crystal  symmetry  system  method  result
zinc-blende InSb  F-43m, #216  Co in an interstitial position  r2SCAN+rVV10  Bader charge of the Co atom in charge state +1 0.21 e
InAl3As4  P-43m  Co on Al's site, an ordered alloy  DFT-r2SCAN  Bader charge of the Co atom in charge state +1 0.44 e; Bader charge of the Co atom in charge state -1 0.59 e; Bader charge of the Co atom in charge state -2 0.37 e